HSE06 gives indium-site barium (Ba_In) in a-In0.1429Ga0.1429Zn0.1429O0.5714 (mean over sites) (remark: this method failed its lab check; a learned potential made the glass) a (0/−1) acceptor level above the valence band of 1.06 eV and a (0/−1) acceptor level below the conduction band of 1.63 eV.

r2SCAN gives Al-site Ge in melt-quenched amorphous La20Al20O60 (mean over sites) (remark: the same calculation in HSE06 failed its lab check; a learned potential made the glass) a (+1/0) donor level above the valence band of 3.55 eV, a (0/−1) acceptor level above the valence band of 1.93 eV and a (+1/−1) transition level above the valence band of 2.74 eV.

r2SCAN gives interstitial N in melt-quenched amorphous La40O60 (mean over sites) (remark: the same calculation in HSE06 failed its lab check; a learned potential made the glass) a (+1/0) donor level above the valence band of 1.26 eV, a (0/−1) acceptor level above the valence band of 1.53 eV, a (−1/−2) double acceptor level above the valence band of 2.32 eV, a (−2/−3) triple acceptor level above the valence band of 1.68 eV, a (+1/−1) transition level above the valence band of 1.40 eV and a (−1/−3) transition level above the valence band of 2.00 eV.

HSE06 predicts that Si-site Fe in melt-quenched amorphous Si40N40O20 (mean over sites) (remark: this method failed its lab check in oxides; a learned potential made the glass; the carrier often lies away from the defect) has a (+1/0) donor level above the valence band of 0.13 eV and a (+1/0) donor level below the conduction band of 4.55 eV.

HSE06 predicts that Sc-site Hf in melt-quenched amorphous Sc40O60 (mean over sites) (remark: this method failed its lab check; a learned potential made the glass; the carrier often lies away from the defect) has a (+1/−1) transition level above the valence band of 4.88 eV and a (+1/−1) transition level below the conduction band of 0.60 eV.

HSE06 gives interstitial C in amorphous Ta2O5 (mean over sites) (remark: this method failed its lab check; a learned potential made the glass) a (−1/−2) double acceptor level above the valence band of 3.72 eV, a (−1/−2) double acceptor level below the conduction band of 1.16 eV, a (−2/−3) triple acceptor level above the valence band of 4.38 eV, a (−2/−3) triple acceptor level below the conduction band of 0.50 eV, a (−3/−4) transition level above the valence band of 3.53 eV and a (−3/−4) transition level below the conduction band of 1.35 eV.

HSE06 gives O-site C in melt-quenched amorphous Al40O60 (mean over sites) (remark: this method failed its lab check; a learned potential made the glass) a (+2/+1) double donor level above the valence band of 2.78 eV, a (+2/+1) double donor level below the conduction band of 2.68 eV, a (+1/0) donor level above the valence band of 2.91 eV, a (+1/0) donor level below the conduction band of 2.55 eV, a (0/−1) acceptor level above the valence band of 3.06 eV and a (0/−1) acceptor level below the conduction band of 2.41 eV.

r2SCAN predicts that interstitial B in amorphous MgAl2O4 (mean over sites) (remark: the same calculation in HSE06 failed its lab check; a learned potential made the glass) has a (+3/+2) triple donor level above the valence band of 3.51 eV, a (+2/+1) double donor level above the valence band of 2.53 eV and a (+3/+1) transition level above the valence band of 3.02 eV.